Relaxed structures from a DFT study of a Si dangling bond (backed by two Si and one O) near the interface of HfO2 on Si(001)

They can include metastable forms and reference structures, such as a clean host or a free molecule. Learned potentials proposed many of the starting structures, and made any amorphous part.

A reaction's end (H5Hf39O91Si104, net moment 1 μB), relaxed in r2SCAN:
239
Lattice="10.8885 0 0 0 10.8885 0 -0.3885 -0.5417 31.6355" pbc="T T T"
O 1.5 9.326 0.114
O 1.3 4.16 0.217
Si 7.776 8.375 0.417
Si 0.277 10.408 0.4
Si 2.464 3.028 0.534
Si 5.566 10.751 0.505
Si 0.06 5.164 0.64
Si 7.538 3.183 0.722
Si 5.891 4.967 0.726
Si 2.555 8.225 0.701
Si 1.307 1.279 1.679
Si 9.456 9.445 1.736
Si 6.707 1.347 1.919
Si 9.399 4.006 1.934
Si 4.057 4.052 1.92
Si 1.255 6.728 1.932
Si 6.793 6.777 1.897
Si 4.073 9.524 1.897
Si 2.65 0.006 3.184
Si 8.157 -0.036 3.161
Si 10.807 2.571 3.158
Si 5.387 8.111 3.244
Si 10.755 8.114 3.217
Si 5.316 2.64 3.308
Si 2.678 5.412 3.26
Si 8.145 5.452 3.304
Si 1.278 3.995 4.533
Si 1.261 9.505 4.536
Si 6.77 9.498 4.548
Si 3.962 1.303 4.648
Si 9.467 1.286 4.592
Si 6.716 4.055 4.594
Si 4.003 6.78 4.622
Si 9.48 6.781 4.667
Si 5.376 -0.063 5.93
Si 8.088 2.669 5.925
Si -0.047 5.371 5.939
Si 2.612 8.141 5.928
Si 10.803 -0.062 5.954
Si 2.607 2.68 5.967
Si 5.352 5.403 5.968
Si 8.083 8.147 5.96
Si 1.25 1.316 7.314
Si 6.716 1.312 7.304
Si 3.978 4.043 7.329
Si 9.446 4.033 7.286
Si 1.282 6.754 7.316
Si 6.715 6.783 7.306
Si 3.992 9.479 7.287
Si 9.434 9.487 7.337
Si 2.628 -0.046 8.632
Si 8.087 5.41 8.624
Si 8.06 -0.044 8.686
Si 5.345 2.666 8.667
Si 10.781 2.681 8.662
Si 2.628 5.403 8.698
Si -0.103 8.104 8.673
Si 5.329 8.117 8.657
Si 3.95 1.305 10.02
Si 9.422 1.337 10.029
Si 1.241 4.033 10.048
Si 6.721 4.069 9.984
Si 9.42 6.739 10.037
Si 1.277 9.485 10
Si 6.663 9.479 10.035
Si 3.997 6.764 10.052
Si -0.076 -0.026 11.339
Si 5.28 -0.051 11.387
Si 2.599 2.657 11.397
Si 8.069 2.733 11.352
Si -0.109 5.395 11.414
Si 5.361 5.378 11.381
Si 2.617 8.132 11.374
Si 8.003 8.07 11.361
Si 6.621 1.419 12.634
Si 9.401 9.482 12.588
Si 3.989 4.014 12.73
Si 1.296 6.752 12.74
Si 1.242 1.309 12.795
Si 9.413 4.046 12.8
Si 6.674 6.713 12.808
Si 3.928 9.474 12.797
Si 8.023 0.027 13.791
Si -0.158 8.135 13.943
Si 5.307 2.678 14.136
Si 2.694 5.389 14.09
Si 5.26 8.062 14.135
Si 2.58 -0.043 14.192
Si -0.084 2.708 14.164
Si 8.035 5.353 14.203
Si 6.706 9.589 15.143
Si 9.261 1.309 15.283
Si 9.501 6.763 15.395
Si 1.145 9.412 15.422
Si 1.345 4.085 15.517
Si 3.989 1.295 15.575
Si 6.624 4.008 15.609
Si 3.957 6.705 15.634
Si 8.137 8.333 16.408
Si 10.344 10.593 16.528
Si 2.012 7.608 16.635
Si 5.579 -0.025 16.741
Si 0.364 5.868 16.69
Si 7.708 2.273 16.771
Si 2.935 2.961 16.893
Si 5.165 5.189 17.095
O 9.195 9.48 17.198
O 6.668 1.085 17.34
O 7.021 7.646 17.341
O 4.054 4.009 17.614
O 10.586 0.438 18
H 8.416 2.813 17.96
H 2.193 8.048 18.038
O 5.019 9.885 17.976
O -0.023 5.428 18.208
O 2.373 2.344 18.318
O 5.749 5.76 18.533
Hf 5.959 8.007 18.991
Hf 9.204 10.245 19.262
Hf 0.963 1.405 19.425
O 7.673 9.02 19.419
O 1.644 10.302 19.533
O 3.885 7.891 19.575
Hf 3.649 9.997 19.678
O 10.549 2.852 19.776
O 8.556 6.186 19.848
O 8.056 0.903 19.875
O 4.288 1.066 19.947
Hf 10.084 4.877 19.922
O 5.925 3.028 20.019
Hf 3.893 3.18 20.135
O 10.076 8.762 20.279
Hf 6.78 4.98 20.408
O 2.431 4.57 20.47
O 8.459 3.798 20.607
O 5.431 9.741 20.641
O 6.48 7.155 20.736
O 10.456 0.393 20.764
Hf 6.215 0.9 20.756
O 4.764 5.082 21.027
O 2.041 1.978 21.057
Hf 3.291 6.624 21.108
Hf 8.346 7.864 21.147
Hf 9.171 2.037 21.335
Hf 0.815 9.592 21.443
O 0.289 5.291 21.524
O 1.465 7.657 21.571
O 2.904 10.089 21.626
O 7.534 9.948 21.913
O 7.273 1.977 22.152
O 4.001 2.905 22.213
Hf 1.616 3.818 22.251
O 4.364 7.672 22.322
O 9.072 6.364 22.422
O -0.272 2.839 22.544
O 6.836 4.975 22.475
O 5.214 0.511 22.649
Hf 3.173 0.91 22.69
Hf 5.632 9.119 22.734
O 10.102 8.746 22.822
O 2.982 5.44 22.925
Hf 0.097 6.773 22.975
Hf 4.963 4.54 23.196
O 0.996 -0.272 23.271
O 7.349 7.993 23.255
O 9.167 0.786 23.389
O 1.991 2.258 23.66
Hf 8.563 9.775 23.696
Hf 6.726 1.526 24.042
O 0.799 5.058 24.044
Hf 7.744 6.035 23.996
Hf 0.157 1.49 24.056
O 1.57 7.734 24.341
O 5.989 3.294 24.389
O 3.255 -0.244 24.453
O 5.627 6.018 24.511
O 6.593 10.401 24.488
O 9.862 6.674 24.831
O 4.909 8.591 24.76
Hf 2.561 5.991 24.932
O 3.592 4.231 25.097
O 8.476 4.445 25.18
Hf 1.598 9.609 25.179
O 0.179 2.866 25.521
O 5.042 1.398 25.579
O 7.944 1.548 25.73
Hf 10.436 4.804 25.739
O 8.795 9.612 25.694
O 0.659 0.407 25.784
Hf 4.774 10.313 25.839
O 7.556 7.024 25.868
Hf 5.584 7.269 26.121
Hf 4.283 3.013 26.448
O 1.329 5.633 26.516
O 3.57 6.831 26.518
Hf 9.334 7.754 26.532
O 0.252 8.718 26.73
O 3.008 9.505 26.718
Hf 7.683 3.333 26.794
O 5.831 4.26 26.89
O 6.174 9.231 27.05
Hf 7.909 -0.066 27.216
Hf 0.367 1.835 27.328
O 9.665 3.37 27.328
O 2.406 2.674 27.363
O 9.819 5.986 27.498
O 4.45 0.332 27.947
O 9.734 0.453 27.852
O 7.017 1.75 27.956
Hf 2.187 6.593 28.108
O 6.018 6.803 28.203
O 8.732 8.825 28.235
O 1.346 0.209 28.522
Hf -0.163 9.696 28.649
Hf 2.996 9.975 28.637
O 7.729 4.357 28.728
O 3.564 5.257 28.688
O 4.67 2.969 28.763
Hf 5.76 4.914 28.887
O 1.636 8.452 28.922
Hf 9.965 4.595 29.015
O 6.952 -0.37 29.148
O 0.408 2.927 29.088
Hf 2.383 3.575 29.185
O 1.074 5.308 29.161
Hf 6.671 8.518 29.179
Hf 5.593 1.193 29.293
O 4.463 8.636 29.396
H 4.084 8.03 30.07
O 7.673 7.372 30.512
O 10.25 10.111 30.52
O 2.757 2.329 30.694
O 4.667 0.146 30.814
O 5.263 4.95 30.825
H 7.336 2.264 30.881
O 9.77 5.053 30.927
O 2.954 7.002 30.997
H 3.544 6.25 31.168
O 6.248 9.029 31.564

A reaction's end (H5Hf39O91Si104, net moment 1 μB), relaxed in r2SCAN:
239
Lattice="10.8885 0 0 0 10.8885 0 -0.3885 -0.5417 31.6355" pbc="T T T"
O 1.347 9.292 0.139
O 1.136 4.064 0.254
Si 7.653 8.377 0.372
Si 0.185 10.437 0.386
Si 5.372 10.706 0.415
Si 2.381 3.027 0.529
Si 10.868 5.156 0.645
Si 2.425 8.18 0.646
Si 7.536 3.134 0.7
Si 5.972 4.945 0.708
H 3.579 5.324 0.706
Si 1.246 1.267 1.681
Si 9.341 9.461 1.686
Si 6.553 1.335 1.819
Si 3.932 4.23 1.795
Si 1.163 6.717 1.946
Si 6.734 6.788 1.908
Si 3.944 9.48 1.859
Si 9.33 4.006 1.95
Si 8.022 -0.032 3.1
Si 2.568 -0.015 3.171
Si 10.748 2.57 3.153
Si 5.241 2.67 3.246
Si 5.286 8.103 3.221
Si 10.648 8.128 3.179
Si 2.572 5.423 3.301
Si 8.075 5.457 3.308
Si 9.359 1.285 4.54
Si 1.196 3.987 4.549
Si 1.165 9.502 4.514
Si 6.673 9.5 4.516
Si 3.892 1.321 4.595
Si 6.629 4.06 4.567
Si 3.914 6.791 4.626
Si 9.408 6.795 4.654
Si 10.707 -0.055 5.919
Si 5.302 -0.045 5.901
Si 8.006 2.677 5.898
Si 10.767 5.384 5.936
Si 2.526 8.158 5.923
Si 8 8.158 5.938
Si 2.543 2.674 5.955
Si 5.274 5.407 5.954
Si 1.173 1.314 7.286
Si 6.647 1.32 7.283
Si 3.911 4.043 7.314
Si 9.368 4.04 7.266
Si 1.213 6.761 7.31
Si 6.643 6.787 7.285
Si 3.918 9.5 7.265
Si 9.36 9.492 7.314
Si 2.558 -0.033 8.62
Si 10.719 2.691 8.641
Si 8.018 5.419 8.613
Si 5.262 8.131 8.636
Si 7.997 -0.035 8.672
Si 5.285 2.676 8.658
Si 2.566 5.409 8.689
Si 10.718 8.118 8.663
Si 3.891 1.315 10.008
Si 9.369 1.345 10.012
Si 1.183 4.036 10.034
Si 6.664 4.075 9.977
Si 9.358 6.747 10.023
Si 3.943 6.773 10.036
Si 1.219 9.493 9.988
Si 6.605 9.485 10.018
Si -0.124 -0.014 11.337
Si 8.024 2.745 11.346
Si 5.231 -0.041 11.38
Si 2.547 2.671 11.395
Si 5.311 5.393 11.379
Si 10.726 5.404 11.406
Si 2.569 8.145 11.367
Si 7.949 8.083 11.36
Si 6.585 1.424 12.627
Si 9.358 9.491 12.586
Si 3.939 4.031 12.726
Si 1.244 6.767 12.727
Si 1.198 1.32 12.795
Si 9.368 4.055 12.796
Si 6.628 6.725 12.809
Si 3.887 9.482 12.791
Si 7.991 0.042 13.809
Si 10.692 8.146 13.961
Si 5.275 2.695 14.134
Si 2.648 5.412 14.098
Si 5.224 8.082 14.145
Si 2.547 -0.033 14.196
Si -0.122 2.723 14.171
Si 8.001 5.368 14.21
Si 6.686 9.593 15.155
Si 9.242 1.318 15.303
Si 9.471 6.766 15.417
Si 1.122 9.419 15.434
Si 1.312 4.093 15.521
Si 3.965 1.305 15.568
Si 6.597 4.023 15.611
Si 3.925 6.724 15.642
Si 8.116 8.344 16.44
Si 10.329 10.603 16.563
Si 0.339 5.867 16.726
Si 1.986 7.619 16.664
Si 5.555 -0.013 16.752
Si 7.686 2.293 16.791
Si 2.912 2.966 16.894
Si 5.144 5.207 17.11
O 9.182 9.487 17.204
O 6.64 1.107 17.331
O 6.979 7.653 17.334
O 4.03 4.022 17.573
O 10.585 0.436 18.023
H 8.388 2.837 17.979
O 5.001 9.895 17.963
H 2.17 8.05 18.068
O -0.016 5.424 18.238
O 2.343 2.331 18.288
O 5.73 5.763 18.537
Hf 5.967 8.013 19.036
Hf 9.222 10.244 19.311
O 7.709 8.998 19.406
Hf 0.988 1.413 19.467
O 1.665 10.308 19.542
O 3.901 7.901 19.582
Hf 3.669 10.013 19.706
O 10.565 2.854 19.785
O 8.081 0.915 19.879
O 4.323 1.077 19.927
O 8.575 6.166 19.852
O 5.966 3.03 20.031
Hf 10.112 4.875 19.984
Hf 3.934 3.186 20.213
O 10.106 8.759 20.313
Hf 6.822 4.971 20.448
O 2.474 4.577 20.494
O 5.483 9.741 20.621
O 8.499 3.795 20.665
O 6.511 7.141 20.744
O 10.48 0.393 20.784
Hf 6.242 0.91 20.766
O 2.082 1.989 21.071
O 4.808 5.076 21.059
Hf 3.33 6.634 21.148
Hf 8.375 7.863 21.175
Hf 9.205 2.025 21.384
Hf 0.853 9.599 21.481
O 0.345 5.301 21.558
O 1.517 7.667 21.588
O 2.947 10.086 21.634
O 7.618 9.921 21.885
O 7.301 1.96 22.176
O 4.043 2.902 22.248
Hf 1.664 3.837 22.301
O 4.421 7.688 22.331
O 9.139 6.376 22.425
O 6.894 4.975 22.497
O 5.238 0.493 22.636
O -0.226 2.851 22.557
Hf 3.191 0.889 22.743
Hf 5.692 9.137 22.754
O 10.188 8.765 22.867
O 3.033 5.461 22.953
Hf 0.165 6.789 23.015
Hf 5.012 4.556 23.232
O 7.41 7.988 23.244
O 1.073 -0.214 23.256
O 9.221 0.794 23.39
O 2.038 2.283 23.688
Hf 8.617 9.782 23.715
Hf 7.833 6.034 24.022
Hf 0.203 1.51 24.089
Hf 6.768 1.514 24.082
O 0.867 5.07 24.08
O 6.008 3.285 24.405
O 1.644 7.75 24.357
O 6.657 10.379 24.432
O 3.301 -0.235 24.48
O 5.717 6.018 24.524
O 9.933 6.682 24.848
O 4.955 8.605 24.758
Hf 2.619 6.022 24.996
O 3.663 4.26 25.11
O 8.55 4.449 25.215
Hf 1.651 9.603 25.26
O 0.252 2.892 25.542
O 5.106 1.369 25.567
O 7.99 1.535 25.747
O 8.845 9.637 25.702
O 0.72 0.429 25.789
Hf 10.524 4.837 25.785
O 7.643 7.069 25.841
Hf 4.784 10.301 25.882
Hf 5.664 7.279 26.106
Hf 4.369 3.008 26.424
O 3.662 6.849 26.548
O 1.411 5.701 26.583
Hf 9.4 7.79 26.575
O 0.32 8.757 26.712
Hf 7.792 3.304 26.825
O 3.051 9.525 26.77
O 5.93 4.2 26.904
O 6.235 9.226 27.044
Hf 8 -0.116 27.298
Hf 0.469 1.846 27.358
O 2.505 2.714 27.358
O 9.764 3.398 27.352
O 9.873 6.011 27.523
O 4.494 0.36 27.924
O 9.807 0.522 27.856
O 7.081 1.714 27.996
O 6.134 6.74 28.116
Hf 2.356 6.676 28.223
O 8.879 8.918 28.216
O 1.431 0.254 28.534
O 7.824 4.321 28.747
O 3.686 5.274 28.735
Hf -0.072 9.751 28.663
O 4.742 2.965 28.8
Hf 3.12 9.954 28.786
Hf 5.871 4.898 28.881
Hf 10.07 4.625 29.023
O 1.628 8.517 28.96
O 0.507 2.966 29.1
O 6.946 -0.422 29.193
Hf 2.485 3.611 29.178
O 1.173 5.34 29.167
O 4.408 8.484 29.193
Hf 6.393 8.499 29.163
Hf 5.636 1.176 29.273
O 7.504 7.356 30.483
O 10.234 10.224 30.514
O 4.438 -0.03 30.645
O 2.753 2.375 30.732
O 5.401 4.923 30.823
H 7.39 2.25 30.868
O 9.756 5.104 30.927
O 2.728 6.963 30.926
H 3.534 6.446 31.065
O 6.097 9.009 31.573

A reaction's end (H5Hf39O91Si104, net moment 1 μB), relaxed in r2SCAN under constraints:
239
Lattice="10.8885 0 0 0 10.8885 0 -0.3885 -0.5417 31.6355" pbc="T T T"
O 6.596 9.607 0
O 1.454 9.297 0.127
O 1.229 4.14 0.277
Si 7.708 8.387 0.418
Si 0.252 10.404 0.398
Si 5.506 10.772 0.517
Si 2.418 3.037 0.568
Si 7.47 3.204 0.723
Si 5.813 4.991 0.703
Si 0.014 5.18 0.656
Si 2.487 8.206 0.809
Si 1.263 1.279 1.692
Si 9.406 9.454 1.724
Si 6.638 1.374 1.934
Si 9.332 4.027 1.934
Si 4.005 4.082 1.936
Si 6.725 6.787 1.892
Si 4.012 9.543 1.906
Si 1.172 6.738 1.988
Si 2.604 0.024 3.199
Si 8.105 -0.02 3.15
Si 10.75 2.586 3.152
Si 5.329 8.124 3.239
Si 10.667 8.129 3.24
Si 5.259 2.668 3.323
Si 2.627 5.43 3.277
Si 8.078 5.469 3.304
Si 1.22 4.011 4.534
Si 1.207 9.515 4.532
Si 6.712 9.516 4.539
Si 9.413 1.3 4.587
Si 6.662 4.074 4.604
Si 3.95 6.803 4.627
Si 3.904 1.33 4.66
Si 9.396 6.801 4.683
Si 5.325 -0.042 5.93
Si 8.037 2.686 5.928
Si 10.782 5.391 5.938
Si 2.558 8.16 5.933
Si 10.755 -0.047 5.952
Si 2.553 2.707 5.978
Si 5.3 5.425 5.975
Si 8.011 8.169 5.974
Si 1.199 1.334 7.314
Si 6.667 1.33 7.304
Si 3.925 4.066 7.335
Si 9.396 4.051 7.287
Si 1.23 6.77 7.315
Si 6.654 6.804 7.318
Si 3.943 9.499 7.287
Si 9.384 9.505 7.333
Si 2.583 -0.024 8.635
Si 8.037 5.429 8.629
Si 8.016 -0.026 8.69
Si 5.298 2.688 8.671
Si 10.736 2.7 8.666
Si 2.579 5.426 8.708
Si 5.274 8.139 8.67
Si 10.737 8.125 8.674
Si 3.91 1.324 10.024
Si 9.382 1.354 10.031
Si 6.678 4.085 9.99
Si 9.376 6.757 10.038
Si 1.236 9.503 9.999
Si 6.622 9.495 10.038
Si 1.2 4.047 10.052
Si 3.95 6.784 10.062
Si -0.111 -0.007 11.349
Si 5.245 -0.034 11.397
Si 2.561 2.677 11.409
Si 8.033 2.752 11.36
Si 5.322 5.398 11.392
Si 10.738 5.411 11.421
Si 7.963 8.089 11.374
Si 2.577 8.156 11.385
Si 6.594 1.433 12.642
Si 9.369 9.498 12.597
Si 3.951 4.036 12.74
Si 1.254 6.774 12.742
Si 1.208 1.326 12.807
Si 9.378 4.062 12.808
Si 6.638 6.73 12.82
Si 3.896 9.49 12.805
Si 7.998 0.046 13.818
Si 10.698 8.152 13.971
Si 5.281 2.698 14.15
Si 2.658 5.416 14.11
Si 2.554 -0.027 14.208
Si -0.115 2.727 14.181
Si 8.005 5.369 14.22
Si 5.229 8.085 14.154
Si 6.69 9.597 15.162
Si 9.245 1.323 15.311
Si 9.475 6.769 15.421
Si 1.129 9.422 15.443
Si 1.319 4.095 15.529
Si 3.969 1.309 15.582
Si 6.603 4.024 15.626
Si 3.931 6.728 15.654
Si 8.116 8.341 16.442
Si 10.331 10.602 16.561
Si 0.343 5.871 16.726
Si 1.989 7.621 16.672
Si 5.558 -0.014 16.759
Si 7.689 2.291 16.802
Si 2.916 2.969 16.906
Si 5.146 5.207 17.118
O 9.184 9.485 17.208
O 6.643 1.104 17.346
O 6.982 7.653 17.342
O 4.032 4.024 17.595
O 10.582 0.436 18.023
H 8.391 2.833 17.991
O 5.001 9.891 17.971
H 2.162 8.051 18.078
O -0.02 5.427 18.237
O 2.351 2.335 18.306
O 5.734 5.765 18.547
Hf 5.961 8.009 19.037
Hf 9.218 10.233 19.301
O 7.7 8.996 19.415
Hf 0.979 1.404 19.46
O 1.652 10.295 19.538
O 3.89 7.888 19.584
Hf 3.657 9.999 19.7
O 10.556 2.846 19.78
O 8.072 0.898 19.875
O 4.306 1.065 19.934
O 8.561 6.166 19.853
O 5.95 3.022 20.023
Hf 10.094 4.868 19.968
Hf 3.918 3.177 20.195
O 10.097 8.746 20.305
Hf 6.805 4.969 20.439
O 2.456 4.566 20.49
O 8.48 3.787 20.646
O 5.465 9.729 20.623
O 10.472 0.383 20.782
Hf 6.229 0.897 20.756
O 6.498 7.146 20.755
O 4.789 5.068 21.05
O 2.068 1.976 21.069
Hf 3.311 6.617 21.14
Hf 8.366 7.855 21.178
Hf 9.191 2.019 21.365
O 0.32 5.286 21.547
Hf 0.84 9.58 21.468
O 1.495 7.649 21.583
O 2.932 10.078 21.631
O 7.586 9.907 21.9
O 7.293 1.952 22.154
O 4.031 2.891 22.239
Hf 1.643 3.819 22.288
O 4.395 7.671 22.332
O 9.108 6.359 22.429
O 6.871 4.985 22.485
O 5.236 0.489 22.635
O -0.245 2.832 22.551
Hf 3.192 0.887 22.726
Hf 5.67 9.113 22.752
O 3.012 5.436 22.949
O 10.151 8.744 22.853
Hf 0.133 6.765 23.006
Hf 5 4.541 23.226
O 1.048 -0.261 23.264
O 7.388 7.979 23.271
O 9.198 0.777 23.384
O 2.017 2.259 23.675
Hf 8.596 9.766 23.715
Hf 7.795 6.018 24.029
Hf 0.187 1.48 24.07
Hf 6.759 1.516 24.058
O 0.834 5.04 24.062
O 1.611 7.717 24.346
O 6.053 3.295 24.362
O 3.295 -0.243 24.463
O 5.677 6.01 24.528
O 6.623 10.383 24.461
O 9.898 6.652 24.843
O 4.943 8.593 24.757
Hf 2.59 5.98 24.978
O 3.648 4.227 25.121
O 8.523 4.422 25.196
Hf 1.634 9.581 25.215
O 0.216 2.851 25.531
O 5.077 1.411 25.569
O 7.977 1.512 25.732
O 8.819 9.592 25.698
O 0.692 0.391 25.776
Hf 10.484 4.791 25.766
Hf 4.81 10.319 25.848
O 7.601 7.011 25.89
Hf 5.621 7.27 26.122
Hf 4.304 3 26.489
O 3.599 6.86 26.526
O 1.373 5.612 26.553
Hf 9.381 7.75 26.564
O 0.299 8.724 26.695
O 3.057 9.509 26.717
Hf 7.75 3.278 26.806
O 5.905 4.184 26.898
O 6.213 9.203 27.049
Hf 7.981 -0.127 27.275
Hf 0.412 1.8 27.339
O 9.72 3.362 27.341
O 2.445 2.595 27.369
O 9.87 5.973 27.526
O 4.511 0.333 27.921
O 9.797 0.445 27.857
O 7.117 1.703 27.995
Hf 2.295 6.553 28.183
O 5.992 6.747 28.183
O 8.847 8.845 28.227
O 1.398 0.208 28.538
O 3.629 5.063 28.469
Hf -0.093 9.68 28.667
Hf 3.073 9.955 28.656
O 4.749 2.902 28.807
O 7.78 4.325 28.752
Hf 5.816 4.857 28.872
O 1.664 8.456 28.9
Hf 10.018 4.58 29.026
O 0.441 2.897 29.101
O 7.003 -0.429 29.172
Hf 2.417 3.513 29.178
O 1.152 5.256 29.197
Hf 6.49 8.507 29.19
Hf 5.66 1.148 29.296
O 4.495 8.7 29.399
H 3.783 7.666 30.114
O 3.149 6.883 30.37
O 7.542 7.361 30.518
O 10.257 10.143 30.523
H 3.753 6.166 30.662
O 4.652 0.171 30.815
O 2.746 2.343 30.751
O 5.172 4.951 30.795
H 7.307 2.258 30.897
O 9.773 5.084 30.927

A reaction's end (H5Hf39O91Si104, net moment 1 μB), relaxed in r2SCAN:
239
Lattice="10.8885 0 0 0 10.8885 0 -0.3885 -0.5417 31.6355" pbc="T T T"
O 1.494 9.324 0.124
O 1.293 4.157 0.227
Si 7.77 8.373 0.426
Si 0.27 10.406 0.409
Si 2.458 3.026 0.543
Si 5.559 10.748 0.512
Si 0.053 5.162 0.648
Si 7.53 3.181 0.73
Si 5.884 4.966 0.735
Si 2.549 8.222 0.71
Si 1.301 1.277 1.687
Si 9.45 9.443 1.745
Si 6.699 1.345 1.926
Si 9.393 4.003 1.942
Si 4.051 4.05 1.928
Si 1.249 6.726 1.941
Si 6.787 6.775 1.907
Si 4.067 9.52 1.906
Si 2.643 0.003 3.192
Si 8.149 -0.038 3.168
Si 10.8 2.569 3.166
Si 10.748 8.111 3.226
Si 5.309 2.638 3.316
Si 2.671 5.409 3.269
Si 8.138 5.449 3.313
Si 5.381 8.108 3.253
Si 1.271 3.992 4.542
Si 1.255 9.503 4.544
Si 9.46 1.283 4.6
Si 6.709 4.052 4.603
Si 3.996 6.777 4.631
Si 6.764 9.496 4.556
Si 3.955 1.3 4.656
Si 9.473 6.779 4.675
Si 5.37 -0.066 5.939
Si 8.081 2.666 5.934
Si -0.053 5.368 5.948
Si 2.606 8.138 5.937
Si 10.796 -0.065 5.962
Si 2.601 2.677 5.975
Si 5.346 5.401 5.977
Si 8.077 8.145 5.968
Si 1.243 1.313 7.323
Si 6.71 1.31 7.313
Si 3.972 4.04 7.337
Si 9.44 4.03 7.294
Si 1.276 6.751 7.324
Si 6.709 6.78 7.314
Si 3.986 9.477 7.295
Si 9.428 9.484 7.345
Si 2.622 -0.049 8.64
Si 8.081 5.407 8.633
Si 8.054 -0.047 8.694
Si 5.338 2.664 8.676
Si 10.775 2.678 8.671
Si 2.622 5.401 8.706
Si 5.323 8.114 8.665
Si 10.779 8.102 8.681
Si 3.945 1.303 10.028
Si 9.416 1.335 10.037
Si 6.716 4.066 9.992
Si 9.414 6.736 10.045
Si 1.271 9.482 10.008
Si 6.658 9.476 10.043
Si 1.236 4.03 10.056
Si 3.992 6.761 10.06
Si -0.082 -0.029 11.347
Si 5.274 -0.053 11.395
Si 2.594 2.655 11.405
Si 8.063 2.731 11.361
Si -0.114 5.392 11.423
Si 5.356 5.376 11.389
Si 2.612 8.129 11.383
Si 7.997 8.067 11.37
Si 6.615 1.416 12.642
Si 9.396 9.479 12.596
Si 3.984 4.011 12.738
Si 1.291 6.75 12.749
Si 1.236 1.306 12.804
Si 9.408 4.044 12.808
Si 6.669 6.71 12.817
Si 3.923 9.471 12.806
Si 8.017 0.024 13.799
Si -0.164 8.132 13.951
Si 5.302 2.675 14.144
Si 2.689 5.387 14.099
Si 5.255 8.06 14.144
Si 2.575 -0.045 14.201
Si -0.088 2.706 14.172
Si 8.03 5.35 14.212
Si 6.701 9.586 15.151
Si 9.257 1.306 15.29
Si 9.496 6.761 15.403
Si 1.14 9.409 15.431
Si 1.34 4.083 15.525
Si 3.984 1.293 15.584
Si 6.619 4.006 15.619
Si 3.952 6.703 15.644
Si 8.132 8.331 16.417
Si 10.339 10.59 16.536
Si 2.007 7.606 16.645
Si 5.574 -0.028 16.749
Si 0.359 5.866 16.699
Si 7.705 2.269 16.779
Si 2.93 2.959 16.901
Si 5.16 5.186 17.105
O 9.19 9.478 17.206
O 6.665 1.082 17.348
O 7.016 7.644 17.35
O 4.049 4.006 17.623
O 10.581 0.436 18.009
H 8.416 2.806 17.967
H 2.188 8.046 18.048
O 5.014 9.882 17.984
O -0.027 5.426 18.217
O 2.365 2.342 18.325
O 5.744 5.758 18.542
Hf 5.954 8.005 19
Hf 9.198 10.243 19.271
Hf 0.958 1.403 19.434
O 7.668 9.018 19.428
O 1.639 10.3 19.541
O 3.88 7.889 19.584
Hf 3.644 9.996 19.687
O 10.544 2.85 19.786
O 8.051 0.901 19.885
Hf 10.078 4.875 19.931
O 8.55 6.185 19.857
O 4.283 1.065 19.954
O 5.92 3.026 20.029
Hf 3.888 3.178 20.144
O 10.071 8.761 20.287
Hf 6.775 4.978 20.418
O 2.426 4.569 20.479
O 8.453 3.796 20.615
O 5.426 9.74 20.65
O 6.475 7.153 20.745
O 10.45 0.392 20.773
Hf 6.209 0.9 20.765
O 4.759 5.08 21.036
O 2.037 1.977 21.065
Hf 3.286 6.622 21.117
Hf 8.341 7.863 21.156
Hf 9.165 2.035 21.345
O 0.284 5.289 21.533
Hf 0.81 9.591 21.452
O 1.46 7.655 21.58
O 2.899 10.088 21.634
O 7.53 9.944 21.922
O 7.268 1.976 22.162
O 3.997 2.903 22.222
Hf 1.611 3.817 22.26
O 4.359 7.67 22.331
O 9.066 6.363 22.431
O 6.831 4.972 22.484
O -0.277 2.837 22.554
O 5.209 0.509 22.658
Hf 3.168 0.908 22.7
Hf 5.627 9.117 22.743
O 10.098 8.744 22.831
O 2.977 5.439 22.934
Hf 0.092 6.771 22.984
Hf 4.957 4.538 23.205
O 0.992 -0.273 23.279
O 7.344 7.99 23.265
O 9.162 0.784 23.397
O 1.986 2.256 23.669
Hf 8.558 9.774 23.705
Hf 7.739 6.033 24.006
Hf 0.152 1.488 24.065
Hf 6.721 1.525 24.052
O 0.794 5.056 24.053
O 1.565 7.733 24.35
O 5.982 3.292 24.399
O 3.251 -0.246 24.461
O 5.622 6.016 24.52
O 6.589 10.399 24.495
O 9.857 6.672 24.84
O 4.904 8.59 24.769
Hf 2.556 5.99 24.941
O 3.586 4.23 25.106
O 8.472 4.443 25.189
Hf 1.594 9.607 25.189
O 0.174 2.864 25.53
O 5.037 1.396 25.588
O 7.94 1.546 25.738
Hf 10.431 4.802 25.748
O 8.791 9.61 25.703
O 0.654 0.405 25.793
Hf 4.768 10.31 25.849
O 7.551 7.022 25.877
Hf 5.579 7.267 26.13
Hf 4.279 3.011 26.456
O 1.324 5.632 26.525
O 3.565 6.829 26.527
Hf 9.329 7.753 26.541
O 0.248 8.716 26.739
O 3.003 9.505 26.728
Hf 7.679 3.331 26.804
O 5.827 4.258 26.9
O 6.169 9.229 27.06
Hf 7.905 -0.068 27.226
Hf 0.362 1.834 27.337
O 9.66 3.368 27.337
O 2.402 2.673 27.371
O 9.814 5.984 27.507
O 9.73 0.452 27.861
O 4.446 0.33 27.956
O 7.012 1.748 27.965
Hf 2.182 6.592 28.118
O 6.014 6.801 28.211
O 8.728 8.823 28.244
O 1.341 0.208 28.532
Hf 2.993 9.975 28.648
O 7.724 4.355 28.737
O 3.559 5.256 28.697
Hf -0.167 9.694 28.657
O 4.665 2.967 28.773
Hf 5.756 4.912 28.896
O 1.633 8.451 28.931
Hf 9.96 4.594 29.023
O 0.404 2.925 29.096
O 6.947 -0.372 29.158
Hf 2.379 3.573 29.193
O 1.069 5.306 29.17
Hf 6.666 8.516 29.188
Hf 5.589 1.192 29.302
O 4.458 8.632 29.403
H 4.079 8.027 30.077
O 7.667 7.369 30.521
O 10.244 10.108 30.529
O 2.752 2.327 30.703
O 4.658 0.141 30.819
O 5.257 4.95 30.834
H 7.326 2.263 30.888
O 9.765 5.051 30.936
O 2.946 7 31.005
H 3.542 6.252 31.176
O 6.242 9.026 31.571
